First-principles data

| formula | case | method | remark | (0/-1) charge transition level above the VBM of 4H-SiC [eV] |
|---|---|---|---|---|
| C dangling bond (backed by three C, a C on a Si site of the top layer) with added O near the interface of SiO2 on the polar faces of 4H-SiC (model 4) | depth 1.1 Å in the 4H-SiC, SiO₂ on Si-face (0001), interface 1 | HISS | one site in one model; a lower structure may be missing; the defect moves or rebonds away from this site; its depth differs with its charge; the same calculation in HSE06 missed its lab check | 2.21 |